First-principles data

compound & system & theory & remark & result \\
\hline
Ru(cymene)(tmm) adsorbed on Ru(0001) precovered with 7.5 CO per nm² & 1.59 nm² cell, cymene: p-cymene, tmm: trimethylenemethane & rev-vdW-DF2 & this method missed its lab check on clean surfaces & surface binding energy of the adsorbate, Eb (negative if bound) -1.83 eV; shift in adsorption energy vs. the clean surface (positive if weaker) -0.04 eV \\
HI adsorbed on Rh(111) precovered with 1.9 (MeCp) per nm² & 1.57 nm² cell & optB88-vdW//rev-vdW-DF2 & the same calculation in rev-vdW-DF2 missed its lab check on clean surfaces; a bond is so stretched that an adsorbate may be little more than its pieces; includes a transfer of charge that depends on the cell, and is probably overstated & surface binding energy of the adsorbate, Eb (negative if bound) -0.80 eV \\
OH/GaN(10-10) with Ga–F capping on every top Ga and N–H capping on every top N & coverage 1.01 per nm², intact & HSE06-D3//r²SCAN+rVV10 & not checked against measurements; a bond of the surface opens & adsorption energy, negative when adsorption is favourable -0.41 eV \\
HBr adsorbed on Si-terminated HfSi(210) (axes b < c < a) & - & RPBE//rev-vdW-DF2 & the same calculation in rev-vdW-DF2 missed its lab check & surface binding energy of the adsorbate, Eb (negative if bound) -0.18 eV \\
HCl on Si-precovered (15.3 nm⁻²) Ni-terminated δ-Ni2Si(100), b<a<c & 1.05 nm² cell & r²SCAN+rVV10//rev-vdW-DF2 & the same calculation in rev-vdW-DF2 missed its lab check on clean surfaces & surface binding energy of the adsorbate, Eb (negative if bound) -0.36 eV \\
SiMe2(NMe2)2 adsorbed on hydroxylated monoclinic HfO2(001), with 7.6 bridging OH per nm² & coverage 0.95 per nm², intact & ωB97M-V//r²SCAN+rVV10 & not checked against measurements & adsorption energy, negative when adsorption is favourable -1.09 eV \\
Ti(N(CH3)2)2Cl2 adsorbed on Si-terminated C54-TiSi2(111) precovered with 17.6 Ti per nm² & 1.36 nm² cell & r²SCAN+rVV10//rev-vdW-DF2 & the same calculation in rev-vdW-DF2 missed its lab check on clean surfaces; the program warned about an electronic state; an adsorbed state may be short-lived; it may split as it lands & surface binding energy of the adsorbate, Eb (negative if bound) -4.81 eV; shift in adsorption energy vs. the clean surface (positive if weaker) -2.96 eV \\
SiHCl3 adsorbed on silicon-terminated IrSi(011) (lattice axes b < a < c) with a precoverage of 7.6 Si per nm² & 1.57 nm² cell & r²SCAN+rVV10//rev-vdW-DF2 & the same calculation in rev-vdW-DF2 missed its lab check on clean surfaces & surface binding energy of the adsorbate, Eb (negative if bound) -0.47 eV; shift in adsorption energy vs. the clean surface (positive if weaker) 0.07 eV \\
W(CO)6 adsorbed on germanium (100)-(2×1) terminated with one H per dimer atom & coverage 0.78 per nm², intact & r²SCAN+rVV10 & not checked against measurements & adsorption energy, negative when adsorption is favourable -0.46 eV \\
Si2Cl6 adsorbed on fluorinated bixbyite In2O3(111), with 3.4 bridging F per nm² & coverage 0.56 per nm², intact & r²SCAN+rVV10 & not checked against measurements; at best metastable, as a reacted form is lower in r2SCAN+rVV10; a bond of the surface opens & adsorption energy, negative when adsorption is favourable -1.46 eV \\
CO adsorbed on bare tetragonal SrTiO3(001), SrO-ended & coverage 0.83 per nm², intact & ωB97M-V//r²SCAN+rVV10 & the real surface's reconstruction is left out; a bond of the surface opens & adsorption energy, negative when adsorption is favourable -0.90 eV \\
AlH(CH3)2 on Al3Ta(110) with Al termination and an Br precoverage of 7.2 per nm² & 1.4 nm² cell & optB88-vdW//rev-vdW-DF2 & the same calculation in rev-vdW-DF2 missed its lab check on clean surfaces; the surface itself rearranges; the layer rearranges into a lower form than its reference; may include a further rebuilding of the surface & surface binding energy of the adsorbate, Eb (negative if bound) -1.20 eV \\
O3 adsorbed on Ir(111) precovered with 7.8 CO per nm² & 1.03 nm² cell & r²SCAN+rVV10//rev-vdW-DF2 & the same calculation in rev-vdW-DF2 missed its lab check on clean surfaces; the layer rearranges into a higher form than its reference, and a lower one may exist; an adsorbed state may be short-lived; it may split as it lands & surface binding energy of the adsorbate, Eb (negative if bound) -2.79 eV; shift in adsorption energy vs. the clean surface (positive if weaker) 0.28 eV \\
aniline adsorbed on bare tetragonal W2N(001), of the β-Mo2N type & coverage 0.68 per nm², intact & r²SCAN+rVV10 & this method missed its lab check; the surface is metastable, as it has a lower form & adsorption energy, negative when adsorption is favourable -3.52 eV \\
SiMe3(NMe2) adsorbed on bare anatase TiO2(001) & coverage 0.78 per nm², intact & rev-vdW-DF2//r²SCAN+rVV10 & not checked against measurements; the clean slab may have lower forms; the real surface's reconstruction is left out & adsorption energy, negative when adsorption is favourable -1.77 eV \\
HCHO on the (110) surface of molybdenum precovered with 3.6 PF3 species per nm² & 1.12 nm² cell & RPBE//rev-vdW-DF2 & the same calculation in rev-vdW-DF2 missed its lab check on clean surfaces & surface binding energy of the adsorbate, Eb (negative if bound) -1.59 eV; shift in adsorption energy vs. the clean surface (positive if weaker) -0.02 eV \\
HCN on Mo3Si(110) with Si termination and an N precoverage of 11.8 per nm² & 1.35 nm² cell & optB88-vdW//rev-vdW-DF2 & the same calculation in rev-vdW-DF2 missed its lab check on clean surfaces; the surface itself rearranges; the layer rearranges into a higher form than its reference, and a lower one may exist; the layer has a lower arrangement that the search missed; may include a further rebuilding of the surface & surface binding energy of the adsorbate, Eb (negative if bound) -1.36 eV; shift in adsorption energy vs. the clean surface (positive if weaker) 0.08 eV \\
Hf(NMe2)4/InAs(110), bare surface & coverage 0.64 per nm², intact & HSE06-D3//r²SCAN+rVV10 & the same calculation in r2SCAN+rVV10 missed its lab check & adsorption energy, negative when adsorption is favourable -2.10 eV \\
RuCp2 adsorbed on α-cristobalite SiO2(101) with 4.9 Si-H per nm² & coverage 0.61 per nm², intact & rev-vdW-DF2//r²SCAN+rVV10 & not checked against measurements & adsorption energy, negative when adsorption is favourable -0.40 eV \\
WOF4 adsorbate on a tetragonal WSi2(112) slab with Si termination and a pre-existing O adlayer of 12.1 atoms nm⁻² & 1.24 nm² cell & optB88-vdW//rev-vdW-DF2 & the same calculation in rev-vdW-DF2 missed its lab check on clean surfaces; the surface itself rearranges; an adsorbed state may be short-lived; it may split as it lands; may include a further rebuilding of the surface & surface binding energy of the adsorbate, Eb (negative if bound) -0.85 eV; shift in adsorption energy vs. the clean surface (positive if weaker) -0.16 eV \\
CoCp2 adsorbed on a free monolayer of WSe2 & coverage 0.66 per nm², intact & HSE06-D3//r²SCAN+rVV10 & not checked against measurements; the gap nearly closes, so it's sensitive to the cell and method & adsorption energy, negative when adsorption is favourable -0.69 eV \\
NH2 adsorbed on a fluorinated α-Al2O3(1-102) surface bearing 8.2 terminal F/nm² and 8.2 bridging F/nm² & coverage 0.82 per nm², intact & HSE06-D3//r²SCAN+rVV10 & not checked against measurements; the surface is metastable, as it has a lower form; a bond of the surface opens & adsorption energy, negative when adsorption is favourable -1.94 eV \\
O3/Au(111), clean surface & coverage 0.86 per nm², intact & vdW-DF2 & the same calculation in r2SCAN+rVV10 missed its lab check; the real surface's reconstruction is left out & adsorption energy, negative when adsorption is favourable -1.28 eV \\
Ti(N(CH3)2)2Cl2 adsorbed on Al-terminated γ-TiAl(110) precovered with 3.7 N(CH3)2 per nm² & 1.37 nm² cell & optB88-vdW//rev-vdW-DF2 & the same calculation in rev-vdW-DF2 missed its lab check on clean surfaces & surface binding energy of the adsorbate, Eb (negative if bound) -0.84 eV \\
adsorbed Al(C2H5)Cl2 on θ-CuAl2(101) with mixed Al/Cu termination & - & r²SCAN+rVV10//rev-vdW-DF2 & the same calculation in rev-vdW-DF2 missed its lab check & surface binding energy of the adsorbate, Eb (negative if bound) -1.72 eV; formation energy relative to Al(s), CH4(g), HCl(g) and H2(g) -2.38 eV \\
CH3CH2CH2N(CH3)CH3 adsorbed on the (010) surface of NiSi with mixed Ni/Si termination (lattice parameters b < a < c) & - & RPBE//rev-vdW-DF2 & the same calculation in rev-vdW-DF2 missed its lab check & surface binding energy of the adsorbate, Eb (negative if bound) 0.06 eV; reaction energy to form it from the gases CH4, NH3 and H2 4.82 eV \\
Ru(acac)2(CO)2 adsorbed on Al-terminated RuAl(100) precovered with 22.3 Ru per nm² & 1.61 nm² cell, acac: acetylacetonate & optB88-vdW//rev-vdW-DF2 & the same calculation in rev-vdW-DF2 missed its lab check on clean surfaces; the program warned about an electronic state; the search may have missed a lower arrangement of the layer & surface binding energy of the adsorbate, Eb (negative if bound) -5.16 eV \\
tBuNH2 adsorbed on bare monoclinic ZrO2(-111) & coverage 0.75 per nm², intact & RPBE-D3//r²SCAN+rVV10 & - & adsorption energy, negative when adsorption is favourable -1.46 eV \\
NO adsorbate on Al/Cu-terminated η2-CuAl(001) slab (axes b < c < a) & - & rev-vdW-DF2 & this method missed its lab check & surface binding energy of the adsorbate, Eb (negative if bound) -2.65 eV; reaction energy to form it from the gases NH3, H2O and H2 1.56 eV \\
Ni(acac)2 adsorbed on Al/Ni-terminated NiAl(110) precovered with 1.2 acac per nm² & 1.64 nm² cell, acac: acetylacetonate & rev-vdW-DF2 & this method missed its lab check on clean surfaces & surface binding energy of the adsorbate, Eb (negative if bound) -2.22 eV; shift in adsorption energy vs. the clean surface (positive if weaker) -0.45 eV \\
SF6(ads) on bare β-phase Si3N4(0001) & coverage 0.67 per nm², intact & HSE06-D3//r²SCAN+rVV10 & not checked against measurements; the surface is metastable, as it has a lower form; at best metastable, as a reacted form is lower in r2SCAN+rVV10 & adsorption energy, negative when adsorption is favourable -0.35 eV \\
RuO4/Pt(111), clean surface & coverage 0.94 per nm², intact & rev-vdW-DF2 & the same calculation in r2SCAN+rVV10 missed its lab check & adsorption energy, negative when adsorption is favourable -1.84 eV \\